DFT results

| Formula | Case | Theory | Remark | Result |
|---|---|---|---|---|
| bare α-Al2O3(0001) | surface Al atom (bonded to 3 O, and to Br of the adsorbate; 0.4 Å above the adsorbate-free surface's top heavy atom; one of 3 alike) beside intact adsorbed TiBr4, coverage 0.73 per nm² | PBEsol ΔSCF on r2SCAN+rVV10 geometries | its lab check passed, but had no case like this; partly dissociated, with a bond stretched by over 18%; its calibration, in a metal, may not carry over | Al 2p3/2 binding energy (referenced to the vacuum level of the adsorbate-free surface, calibrated to one measured line) 78.78 eV |
| Si(100)-(2×1), with one OH and one H on each dimer, and every OH on the same side of the row | Al atom (bonded to 3 N, and to O of the surface) of intact adsorbed Al(NMe2)3, coverage 0.85 per nm² | HSE06 ΔSCF on r2SCAN+rVV10 geometries | its lab check passed, but had no case like this; the surface is metastable, as it has a lower form; its calibration, in a metal, may not carry over; at best metastable, as a reacted form is lower | Al 2p3/2 binding energy (referenced to the vacuum level of the adsorbate-free surface, calibrated to one measured line) 77.41 eV |
| pristine Rh(111) | Al atom (in CH3Al; bonded to C, and to 3 Rh of the surface) of the adsorbed product of the step AlMe2* → AlMe* + Me* (earlier: AlMe3 monomer dissociates at its bond to Me), coverage 1.01 per nm² | r2SCAN ΔSCF on r2SCAN+rVV10 geometries | its lab check passed, but had no case like this; its calibration, in a metal, may not carry over; the product may have lower forms | Al 2p3/2 core-level binding energy relative to EF (calibrated against one experimental peak) 72.14 eV |
| pristine Co(0001) | Al atom (in C2H6Al; bonded to 2 C, and to 3 Co of the surface) of the adsorbed product of the step AlHMe2 → AlMe2* + H*, coverage 1.19 per nm² | PBEsol ΔSCF on r2SCAN+rVV10 geometries | its lab check passed, but had no case like this; its calibration, in a metal, may not carry over; the product may have lower forms | Al 2p3/2 core-level binding energy relative to EF (calibrated against one experimental peak) 72.31 eV |
| pristine Al(111) | surface Al atom (bonded to 9 Al, and to Al of the adsorbate; 0.1 Å below the adsorbate-free surface's top heavy atom; one of 2 alike) beside the adsorbed product of the step AlCl3 → AlCl2* + Cl*, coverage 0.91 per nm² | RPBE ΔSCF on r2SCAN+rVV10 geometries | its lab check passed, but had no case like this; the product may have lower forms | Al 2p3/2 core-level binding energy relative to EF (calibrated against one experimental peak) 72.43 eV; Al 2p3/2 CLS relative to the substrate component -0.21 eV |
| GaN(0001) surface with 3/4 of the topmost Ga atoms terminated by OH and the remaining 1/4 by H₂O | Al atom (in C2H6Al; bonded to 2 C, and to 2 O of the surface) of the adsorbed product of the step O-H* + AlMe3 → O-AlMe2* + CH4, coverage 0.95 per nm² | HSE06 ΔSCF on r2SCAN+rVV10 geometries | its lab check passed, but had no case like this; the slab has an unscreened polarization field; the surface is metastable, as it has a lower form; the slab's own field lowers the top's lines by roughly 0.2 eV against the substrate's; its calibration, in a metal, may not carry over; the product may have lower forms | Al 2p3/2 binding energy (referenced to the vacuum level of the adsorbate-free surface, calibrated to one measured line) 78.25 eV |
| ZnO(0001) (wurtzite, hydroxylated, 5.6 bridging OH/nm²) | Al atom (bonded to 3 Cl, and to 2 O of the surface) of intact adsorbed AlCl3, coverage 0.92 per nm² | PBEsol ΔSCF on r2SCAN+rVV10 geometries | its lab check passed, but had no case like this; the slab has an unscreened polarization field; partly dissociated, with a bond stretched by over 18%; the slab's own field lowers the top's lines by roughly 0.2 eV against the substrate's; its calibration, in a metal, may not carry over; at best metastable, as a reacted form is lower; a bond of the surface opens | Al 2p3/2 binding energy (referenced to the vacuum level of the adsorbate-free surface, calibrated to one measured line) 77.64 eV |
| partially F-terminated AlN(0001) (three F to every four top Al atoms) | surface Al atom (bonded to 3 N, and to Cl of the adsorbate; 1.7 Å below the adsorbate-free surface's top heavy atom; one of 2 alike) beside intact adsorbed AlCl3, coverage 1.00 per nm² | PBEsol ΔSCF on r2SCAN+rVV10 geometries | its lab check passed, but had no case like this; the slab has an unscreened polarization field; partly dissociated, with a bond stretched by over 18%; the slab's own field lowers the top's lines by roughly 0.55 eV against the substrate's; its calibration, in a metal, may not carry over; at best metastable, as a reacted form is lower; a bond of the surface opens | Al 2p3/2 binding energy (referenced to the vacuum level of the adsorbate-free surface, calibrated to one measured line) 80.02 eV |